Simulation summary

gas-phase dissociation ZnCl(NC4H8)⁺ → ZnCl + NC4H8⁺ (rearranged), ligand: pyrrolidino | ωB97M-V//ωB97X-D3(BJ) (remark: not checked against measurements) | dissociation energy (T = 0 K) 0.40 eV
gas-phase reaction NiCl2(py) → NiCl2 + pyridine, py: pyridine | a collision-limit estimate on PBE0-D3(BJ) (remark: not checked against measurements) | maximum possible log10 k∞ at 200 °C, k∞ in s⁻¹ 2.4 | maximum possible log10 k∞ at 300 °C, k∞ in s⁻¹ 5.0 | maximum possible log10 k∞ at 400 °C, k∞ in s⁻¹ 6.9
host-network oxygen near the interface of a-InGaZn4O7 covered by a-HfO2, 2.9 Å into the amorphous InGaZn4O7 from interface 2, total charge +1, reaction: O-H → H on another O, sought towards the channel's middle | HISS (remark: one path at one site in one model; not checked against measurements) | back-reaction barrier, E_b,rev 0.16 eV
SiMe3Cl adsorbed on hydroxylated monoclinic HfO2(001), with 7.6 bridging OH per nm², coverage 0.95 per nm², reacted: split into SiC3H9 (on O) and Cl (on Hf), 1 Si-Cl bond opened | ωB97M-V//r2SCAN+rVV10 (remark: not checked against measurements; other products may be lower) | adsorption energy of the reacted state relative to the gas-phase molecule (negative if exothermic) -1.53 eV
CF2 adsorbed on H-terminated Ge(100)-(2×1) with one H per dimer atom, adsorbed without dissociation, 0.78/nm² | r2SCAN+rVV10 (remark: at best metastable, as a reacted form is lower in r2SCAN+rVV10) | shortest C_ads–H_surf bond distance 1.23 Å | largest change in C-F bond length on adsorption 0.037 Å
4H-SiC in P63mc, W on Si's site, 4H polytype, charge +1, spin 1/2, on the quasi-cubic site of Si, about Cs symmetry, nucleus: W with 4 C at 1.98 to 2.01 Å, part of the defect and with the most spin | PBEsol on HSE06 geometries (remark: transition-metal guests' couplings missed their lab check; much of the isotropic part may be the PAW potential's error; the PAW potential made test molecules' isotropic parts too large; the orbital term is left out, and may be large; the isotropic part lacks core polarization) | A_iso(¹⁸³W) -58.1 MHz
adsorbate-free W(110) surface, ordered monolayer of the thiol C8H18S (R-SH → RS* + ½ H2, R = octyl) | BEEF-vdW on rev-vdW-DF2 geometries (remark: this kind of calculation missed its lab check) | most favourable monolayer density in terms of energy per molecule (of 3.54, 4.04 and 4.72) 3.54 molecules/nm²
Ru(0001) (clean surface), C6H6 adsorbed, 1.01 nm² of surface per supercell | optB88-vdW//r2SCAN+rVV10 (remark: not checked against measurements) | non-dissociative adsorption energy (negative if bound) -2.13 eV
gaseous Cu(OMe)2, name: dimethoxocopper | ωB97M-V//ωB97X-D3(BJ) | E(anion, optimized) − E(anion, neutral geometry) -0.24 eV
bare NiSi(010), in the setting Pnma, whose b is the shortest axis, N atom (bonded to H and 2 C, and to Si of the surface) of intact adsorbed HNMe2, coverage 0.89 per nm² | r2SCAN on r2SCAN+rVV10 geometries (remark: the thin slab distorts; the surface is metastable, as it has a lower form) | ground-state Bader charge of N -1.37 e | Bader charge of N with the core hole (hole charge included) -1.32 e | gain in QTAIM electron population of the adsorbate due to the core hole (exaggerates the charge transfer) 0.38
Cu(111) (clean surface), reaction Hf(OtBu)4 → Hf(OtBu)3* + OtBu* (Hf(OtBu)4 = tetrakis(tert-butoxo)hafnium) at a full inhibitor layer of acetylacetone (enol) (bound by Hacac → C5H7O2* + ½ H2; 2.7 per nm²), 1.48 nm² periodic slab, gas held at 10 Pa | transition-state theory on rev-vdW-DF2//r2SCAN+rVV10 (remark: not checked against measurements; an unconfirmed saddle; the inhibitors move aside, over an unknown barrier; with estimated vibrations) | log10(k/s⁻¹) from the adsorbed state at 250 °C -4.9
electron-induced dipolar dissociation of gaseous GeCl2I2 into Cl⁻ and GeClI2⁺ | B2GP-PLYP-D3(BJ)//ωB97X-D3(BJ) (remark: not checked against measurements) | thermochemical threshold at 0 K 7.82 eV
gaseous Te(CF3)2⁻, doublet, anion of: bis(trifluoromethyl)tellurium | ωB97X-D3(BJ) | net atomic charge of tellurium in the Hirshfeld scheme -0.24 e | Hirshfeld charge on each trifluoromethyl ligand -0.38 e | Hirshfeld atomic spin population of tellurium 0.50 | Hirshfeld spin population on each trifluoromethyl ligand 0.25
single gas-phase pair of neutral Li and Kr atoms, spin-polarized (unrestricted), lowest state found | scalar-relativistic r2SCAN | net number of unpaired electrons at 0.35 Å 1 | net number of unpaired electrons at 0.4 Å 1 | net number of unpaired electrons at 0.45 Å 1 | net number of unpaired electrons at 0.5 Å 1 | net number of unpaired electrons at 0.6 Å 1 | net number of unpaired electrons at 0.7 Å 1
gaseous BHCl, name: chlorohydridoboron | ωB97M-V//ωB97X-D3(BJ) | B 2p character of the vertically ionized orbital 49 % | B 2s character of the vertically ionized orbital 20 % | Cl 3p character of the vertically ionized orbital 17 % | H 1s character of the vertically ionized orbital 4 % | hole-orbital weight outside the occupied free-atom shells (vertical ionization) 10 % | RMS radius of the orbital vacated by vertical ionization 1.5 Å
amorphous oxide with a metal composition of In:Ga:Zn = 4:2:3, In atom (neighbours O at 2.05, 2.16, 2.16, 2.21 and 2.38 Å; nearest metal Zn at 3.19 Å; 2.38 Å from the defect) at an O vacancy (charge +2; the missing O was bonded to 3 In and 1 Ga; nearest metals In at 2.0 Å, In at 2.4 Å, In at 2.7 Å, Ga at 2.9 Å and In at 3.2 Å) | r2SCAN (remark: such values missed their lab check, which had only other elements; a learned potential made the glass; the sign means little, as η is near 1) | ¹¹⁵In quadrupolar coupling constant C_Q -277 MHz | η (EFG) 0.92
rock-salt MgO, N_{O} defect, charge +1, spin 1, about D3d symmetry, nucleus: N with 6 Mg at 2.22 Å, part of the defect and with the most spin | PBEsol on HSE06 geometries | ¹⁴N isotropic hyperfine coupling constant 9.74 MHz | ¹⁴N anisotropic hyperfine constant b (A∥ = a + 2b) -15.3 MHz | quadrupolar coupling constant C_Q for nitrogen-14 -5.91 MHz | spin-up minus spin-down electron count in the atom's Voronoi cell 1.283 electrons
hydroxylated α-cristobalite SiO2(101) with 4.9 single silanols per nm², etch step (*O)3SiF + HF(g) + H2O(g) → (*O)2SiF2 + *OH + H2O(g) (HF breaking the Si-O back bond, with H2O as the proton's relay), periodic surface cell, 1.63 nm² in area | transition-state theory on RPBE//r2SCAN+rVV10 (remark: r2SCAN+rVV10 missed its lab check on barriers; a lower path may exist; the products lie above the transition state) | log10 of the rate constant (s⁻¹) from the adsorbed state at 25 °C -18.7 | log10 of the rate constant (s⁻¹) from the adsorbed state at 250 °C -5.9 | log10 of the rate constant (s⁻¹) from the adsorbed state at 600 °C 0.9
Si2H6(ads) → SiH3SiH2(ads) + H(ads) on Mo(110) at a Si precoverage of 10.7 nm⁻², slab area 1.12 × 10⁻¹⁴ cm² per cell | optB88-vdW//rev-vdW-DF2 (remark: not checked against measurements) | reaction energy relative to isolated adsorbed species, without coadsorbate interactions -1.04 eV
aqueous conversion of [Sr(H3SiO4)(H2O)6]⁺ (distorted dodecahedral, singlet, ligand bound by 1 O and 1 OH, protonated at O ×2 and coordinated O) to [Sr(H3SiO4)(H2O)7]⁺ (dodecahedral, singlet, ligand bound by 1 O, protonated at O ×3), balanced by liquid water; ligand, in any protonation state: silicate | PBE0-D3(BJ)/SMD//B3LYP-D4 with no outer waters (remark: not checked against measurements) | standard ΔG at 25 °C 3.5 kJ mol⁻¹
parallel bilayer of H-WTe2 on H-MoTe2 in AbA BcB stacking, stacking sequence read from the bottom up, capital letters denote anions, lattice-matched by strain | rev-vdW-DF2 with spin-orbit coupling (remark: not checked against measurements) | VB edge position at K relative to E_vac on the upper side -4.635 eV | VBM weight on layer 1 from the bottom 2 % | VBM weight on layer 2 from the bottom 98 % | K-valley conduction band edge E_c relative to the vacuum level on the upper side -3.971 eV | wavefunction weight on layer 1 from the bottom at the conduction band edge E_c 100 % | wavefunction weight on layer 2 from the bottom at the conduction band edge E_c 0.00 %
amorphous oxide with a metal composition of In:Ga:Zn = 2:2:1, Ga atom (bonded to 4 O at 1.83 to 1.92 Å), sample 7, generated by quenching, no defect introduced | HSE06 on r2SCAN geometries (remark: such values missed their lab check; a learned potential made the glass) | ⁷¹Ga NMR quadrupolar coupling parameter C_Q 26.4 MHz
interstitial H near the interface of monoclinic ZrO2(001) on amorphous SiO2, 6.3 Å into the amorphous SiO2 from interface 1, bonded to 1 O at charge +1, bonded to 1 Si at charge -1 | HSE06 (remark: one site in one model; its depth differs with its charge) | net spin magnetic moment in charge state -1 0.00 Bohr magnetons | d(H–Si), shortest bond of the H atom, q = -1 1.483 Å | IAO charge of the H atom, charge state -1 -0.20 e
gas-phase dissociation MoCl(PMe3) → MoCl + PMe3 | B2GP-PLYP-D3(BJ)//ωB97X-D3(BJ) (remark: not checked against measurements) | 0 K bond dissociation energy 1.79 eV
Sn single atom on pristine 1T-phase HfSe2 monolayer, free-standing | rev-vdW-DF2 on r2SCAN+rVV10 geometries (remark: not checked against measurements; may not be converged; assumes that the spin changes freely) | E_b for penetration through the sheet, from the landing site 3.26 eV
amorphous Al2O3 with 7.2 OH/nm², reaction OH* + MeSO3H → O3SMe* + H2O (MeSO3H = methanesulfonic acid), 1.11 nm² periodic slab, gas held at 10 Pa | transition-state theory on HSE06-D3(BJ)//r2SCAN+rVV10 (remark: r2SCAN+rVV10 missed its lab check on sticking probabilities; an upper limit; no saddle was found; one patch of a glass that a learned potential made; the slab has a lower form; with estimated vibrations) | log10 of the net turnover frequency in s⁻¹ at 150 °C, neglecting competing reactions 4.4 | log10 of the net turnover frequency in s⁻¹ at 250 °C, neglecting competing reactions 4.4 | log10 of the net turnover frequency in s⁻¹ at 350 °C, neglecting competing reactions 4.3 | log10 of the net turnover frequency in s⁻¹ at 450 °C, neglecting competing reactions 4.3
substrate-free Hf0.5Zr0.5O2 film with a thickness of 6 cation layers, cut parallel to the (100) plane of the polar Pca21 crystal, polar axis c, Hf and Zr in alternate planes, 1×2 cell, bare, doped with 1 Sr for Hf and 1 O vacancy per 51 Å² cell, dopants in the outermost cation layer at the face with the lower vacuum level before doping | PBEsol on r2SCAN+rVV10 geometries (remark: the same calculation in r2SCAN+rVV10 missed its lab check) | segregation energy from the film's middle (negative if favorable) -1.859 eV per Sr
one Ni adatom on free-standing monolayer 1H-MoS2 with a 21.8° pentagon-heptagon tilt boundary containing S-S bonds, at the first-order saddle point of the penetration path | r2SCAN+rVV10 | sheet deformation energy 0.95 eV
underdense amorphous InGaZnO4 of density 5.24 g/cm³, O atom (bonded to 1 In, 1 Ga and 1 Zn; 3.17 Å from the defect) at an O vacancy holding one H (charge +1; as H on metal; the missing O was bonded to 1 In, 1 Ga and 1 Zn; nearest metals Zn at 1.8 Å, In at 2.0 Å, Ga at 2.8 Å, Zn at 3.0 Å and Zn at 3.3 Å) | r2SCAN (remark: not checked against measurements; a learned potential made the glass; the structure isn't a minimum in HSE06; without the cell's charged background, about 0.2 eV higher per unit of positive charge; with the core hole its sign may differ) | initial-state O 1s core-level binding energy shift relative to the O average in the defect-free film -0.28 eV | initial-state ΔBE(O 1s) vs. the same atom without the defect 0.14 eV
single gas-phase pair of neutral Br and Ir atoms, lowest-lying state found, rV(r)/(Z_1Z_2) in atomic units | scalar-relativistic r2SCAN (remark: not checked against measurements) | screening function at r = 0.8 Å 0.0116 | screening function at r = 0.9 Å 0.00804 | screening function at r = 1 Å 0.00556
ScAl7N8 in Cm, #8, Fe_{Al} defect, ordered alloy, Wyckoff position 2a, coordinated by 4 N at an average distance of 1.91 Å | DD-RSH-CAM (remark: less sure for a partly filled d or f shell; this method missed its lab check) | charge-state transition level (+/0) referenced to the VBM 0.66 eV | charge-state transition level (+/0) under the CBM 5.35 eV | charge-state transition level (0/−) referenced to the VBM 3.97 eV | charge-state transition level (0/−) under the CBM 2.05 eV
amorphous oxide with a metal composition of In:Ga:Zn = 1:3:6, Ga atom (bonded to 4 O; 3.05 Å from the defect) at an O vacancy (charge 0; the missing O was bonded to 1 Ga and 3 Zn; nearest metals Zn at 2.1 Å, Zn at 2.1 Å, Zn at 2.5 Å, Ga at 2.6 Å and Ga at 3.1 Å) | r2SCAN (remark: such values missed their lab check; a learned potential made the glass) | ⁷¹Ga NMR quadrupolar coupling parameter C_Q 23.8 MHz | η (EFG) 0.42